Simulation summary

## Cs₄HgTe₂ (space group #156)
HSE06 results
calculated band gap: 2.47 eV

## CrSeBr (chromium selenide bromide) (space group #109)
r²SCAN+rVV10 results
calculated band gap: 1.37 eV

## Hf₂PbC (hafnium lead carbide) (space group #194)
r2SCAN results
calculated band gap: 0.00 eV

## Ba₃GeTe (space group #62)
r2SCAN results
calculated band gap: 0.34 eV

## CsNbB2O6 (space group Pmn21)
r2SCAN results
calculated band gap: 3.80 eV

## NaSrBiF₆ (space group #147)
r2SCAN results
calculated band gap: 6.00 eV

## CuNi₄O₅ (space group #87)
r2SCAN results
calculated band gap: 0.60 eV

## KAgCl₂ (potassium dichloroargentate) (space group #31)
r²SCAN+rVV10 results
calculated band gap: 2.74 eV

## orthorhombic CaCl2 (space group Pnnm)
HSE06 results
calculated band gap: 7.06 eV
experiment: band gap = 10.5 eV (single crystal, XPS and quantum yield)

## SbOF (antimony(III) oxyfluoride) (space group #146)
PBE+D3 results
calculated band gap: 3.36 eV

## B1 sodium fluoride
HSE06 results
calculated band gap: 8.64 eV
experiment: band gap = 11.5 eV (approximate value)

## LN-type zinc metastannate
an optimally tuned hybrid with spin-orbit coupling results
calculated band gap: 3.79 eV
experiment: band gap = 3.4 eV

## SmAgTiO4 (space group P-421m)
r2SCAN results
remark: 4f levels left out
calculated band gap: 1.75 eV

## NbSe₃ (niobium triselenide) (space group #11)
r2SCAN results
calculated band gap: 0.00 eV

## MgHfF6 (space group R-3)
HSE06 results
calculated band gap: 10.29 eV

## zinc-blende gallium(III) arsenide
HSE06 results
calculated band gap: 1.45 eV
experiment: band gap = 1.43 eV (sphalerite, at Γ)